Simulation summary

Crystal, System, Theory, Remark, Initial-state O 1s binding-energy shift (relative to its element's mean in the defect-free film) [eV], Initial-state O 1s binding-energy shift (relative to the same atom without the defect) [eV]
amorphous-phase InGaZnO4, "O atom (bonded to 2 Ga and 1 Zn; 2.81 Å from the defect) at interstitial H (charge -1; as H on metal; nearest metals Zn at 1.6 Å, Ga at 1.7 Å, Zn at 3.0 Å, Zn at 3.2 Å and Ga at 3.3 Å)", r²SCAN, "not checked against measurements; a learned potential made the glass; usually not the lowest form at this charge; without the cell's charged background, about 0.2 eV higher per unit of positive charge; with the core hole its sign may differ", -0.48, 0.09
a-In–Ga–Zn–O with cation ratio In:Ga:Zn = 2:2:1, "O atom (bonded to 1 In and 2 Ga; 3.97 Å from the defect) at interstitial H (charge -1; as H on metal; nearest metals Zn at 1.7 Å, Ga at 1.7 Å, Ga at 3.1 Å, Ga at 3.4 Å and Zn at 3.5 Å)", r²SCAN, "not checked against measurements; a learned potential made the glass; usually not the lowest form at this charge; without the cell's charged background, about 0.2 eV higher per unit of positive charge; with the core hole its sign may differ", 0.31, 0.08